Calculated properties

r²SCAN+rVV10 predicts that one Ne atom in glassy Si4O5N2 (at one cell's bottleneck, in a ring of 7 Si, 2 N and 5 O atoms, centred 2.11 Å from the nearest atom of the undisturbed glass, closest contact Ne to N 2.31 Å, at the transition state) (remark: a learned potential made the glass; the barrier is only a lower bound for its path; the top is approximate, as no saddle converged) has a highest harmonic frequency from the guest-only partial Hessian of 370 cm-1 and a 2nd highest harmonic normal-mode frequency of the gas species with the glass network fixed of 170 cm-1. HSE06 (partly with r²SCAN force constants) + T-matrix and Boltzmann transport predicts that a vacancy on the O sublattice of rutile germania [#136] (q = +2, without phonon-carrier scattering, orientational average) (remark: the same calculation in r2SCAN missed its lab check on dopants that give free carriers; the defect's scattering is probably a little low; a lower structure may have been missed; this charge state may not be the stable one) has a defect concentration for a 10% reduction in lattice thermal conductivity at 300 K of 3.7e+19 per cm³ and a defect concentration for a 50% reduction in lattice thermal conductivity at 300 K of 5.5e+20 per cm³. PBEsol on rescaled r²SCAN geometries predicts that the interstitial-interstitial H–N complex in copper dialuminide (CuAl2) [#140] (θ-phase supercell with 96 lattice sites) (remark: not checked against measurements) has a binding energy (most stable structure identified, positive for attraction and negative for repulsion) of 0.098 eV. B3LYP-D4/C-PCM with no outer waters predicts that the CH4N2S molecule in water (singlet; ligand, in any protonation state: thiourea) has a length of the N–H bond to the most positive H atom of 1.014 Å and a ZPVE of 157.9 kJ mol⁻¹. HSE06 gives Fe on Si's site in diamond cubic Si [Fd-3m] (charge +1, spin 3/2, about Cs symmetry, nucleus: Si with 3 Si at 2.33 to 2.37 Å and 1 Fe at 2.36 Å, 2.36 Å from the atom with the most spin) (remark: not fully relaxed; may be spin-contaminated; not a gapped ground state in this method; sensitive to the k-mesh) a spin-up minus spin-down electron count in the atom's Voronoi cell of 0.002 electrons, a site-projected net spin of s character (PAW sphere) of -0.004 electrons, a p contribution to the site's PAW-sphere spin magnetisation of -0.014 electrons and an integrated d spin density inside the atomic PAW sphere of 0.001 electrons. r²SCAN gives CaRhIn4 [Pmma] (r2SCAN structure, axes b < c < a) a specific Sharvin conductance, (111) plane of 0.292 ×10¹⁵ S/m². PBEsol ΔSCF on r²SCAN+rVV10 geometries gives a Zr atom (in C8H25N4Zr; bonded to 4 N, and to 2 O of the surface) of reacted Zr(NMe2)4 (turned into C8H25N4Zr (with H from the slab, on Hf and O)) on am-HfO2 with a surface OH concentration of 6.7 per nm² (at a coverage of 0.84/nm²) (remark: its lab check passed, but had no case like this; one small patch, and a learned potential made the glass; its calibration, in a metal, may not carry over; other products may be lower; less sure for a transition metal in a compound) a Zr 3d5/2 core ionization energy (relative to the vacuum level of the surface with no adsorbate, calibrated using one experimental peak) of 185.44 eV. transition-state theory on r²SCAN+rVV10 predicts that the reaction NH2* + BuSH → SBu* + NH3 (BuSH = butanethiol) on a-Si3N4 surface bearing 4.3 NH2 groups and 4.3 NH groups per nm² (in-plane cell area 1.16 nm², pressure of the gas 10 Pa) (remark: this method missed its lab check on sticking probabilities; its edge-sharing tetrahedra may be unusually reactive; one patch of a glass that a learned potential made; the slab has a lower form) has an Arrhenius activation energy for reaction from the adsorbed state (250 °C) of 1.11 eV, a log10(ν / s⁻¹) of the reaction out of the adsorbed state at 250 °C of 11.6, a log10 of the rate constant from the adsorbed state in s⁻¹ at 250 °C of 0.9, a log10 of the reverse rate constant in s⁻¹ at 250 °C of 1.2 and a lg of the reactive collision probability at the surface at 250 °C of -10.1. HSE06-D3//r²SCAN+rVV10 predicts that AlMe2Cl adsorbed on hydroxylated hexagonal La2O3(0001), with 10.0 OH per nm² (0.83 intact molecules per nm²) (remark: not checked against measurements; one of several forms of this termination; counts from the monomer, though the vapour can be largely dimers; the surface is metastable, as it has a lower form) has an E_slab+ads − E_slab − E_ads,free of -3.02 eV. r²SCAN+rVV10 predicts that single Co atom on freestanding pristine monolayer GaSe (remark: this method missed its lab check) has a binding strength at the deepest site, measured from the isolated atom (positive if bound) of 3.49 eV, an ETS − E_free atom for penetration through the sheet of -1.81 eV, a formation energy at the most stable site, referenced to bulk Co of 1.40 eV and a relative energy of the pass-through transition state (zero: Co atom in its bulk) of 3.08 eV. r²SCAN+rVV10//rev-vdW-DF2 predicts that the step in which adsorbed CHCHCH(O)CHCCC and adsorbed O react to give adsorbed CCHCH(O)CHCCC and adsorbed OH on Ru(10-11) (remark: not checked against measurements) has a reaction energy with each species adsorbed separately of -0.23 eV. r²SCAN-D4//ωB97X-D3(BJ) predicts that the gas-phase dissociative electron attachment e⁻ + MoFCl3 → MoFCl2 + Cl⁻ (remark: not checked against measurements) has a thermodynamic threshold energy at 0 K of 0.05 eV. RPBE//rev-vdW-DF2 gives the reaction H2* + Cl* → HCl* + H* on Mo(321) (remark: not checked against measurements) a reaction energy with each species adsorbed separately of 1.69 eV. r²SCAN+rVV10 gives (Al, Ta) co-doped rutile TiO2 with 1 Al and 1 Ta on Ti sites in 8 formula units (stress-free Cm structure, most stable atomic arrangement found) (remark: not checked against measurements) a maximum O displacement from the ideal position of 0.06 Å. LDA predicts that orthorhombic antipolar Hf0.5Zr0.5O2 (space group No. 61, Pbca) containing gadolinium on 12.5% and tantalum on 12.5% of its cation sites (cell and ions relaxed to zero stress, single Hf12Zr12Gd4Ta4O64 SQS cell) (remark: not checked against measurements) has a ΔE relative to the polar Pca2_1 phase of -13.1 meV per formula unit. PBEsol + Landauer transport gives Ag at the grain boundary of a Σ5 (001) twist bicrystal of fcc Cu (substitutional at Cu site, 1.56 solute atoms/nm²) (remark: the same calculation in r2SCAN missed its lab check on pure metals' clean boundaries; may not be converged) an additional specific resistance due to the solute of 0.001 fΩ m², a resistance-area product of 0.162 fΩ m², a ⟨R⟩, average electron reflection probability of 15.2 % and a specific Landauer conductance (per unit area) of 0.9414 ×10¹⁵ S/m².